CaB4 (space group Pnma, orthorhombic); r²SCANh; calculated direct band gap: 1.03 eV; mass per unit volume: 2.82 g/cm³; formation energy ΔE_cp relative to the most competing phases: 76 meV/atom
MoNb4Ti2Hf (space group R3m, rhombohedral); DFT (r2SCAN); volume: 17.8 Å³ per atom